DFT results

formula, system, method, remark, defect charge transition energy (0/-2) above the valence band edge of orthorhombic Hf0.5Zr0.5O2 [eV]
O vacancy in the interfacial region of orthorhombic Hf0.5Zr0.5O2(100) on amorphous SiO2, "1.8 Å into the orthorhombic Hf0.5Zr0.5O2 from interface 1, at a site bonded to 2 Hf + 1 Zr", r²SCAN, one site in one model; the same calculation in HSE06 missed its lab check, 4.33